compound	space group	functional	result
BaY2Te3	P-3m1	r2SCAN meta-GGA	difference in reflectivity between polarization directions at a wavelength of 555 nm 3 points
Al9O12(NO2)F2	P-1	r2SCAN+rVV10	mass density 3.52 g/cm³; formation energy ΔEcp relative to the most competing phases 50 meV atom⁻¹; E_coh 6.15 eV/atom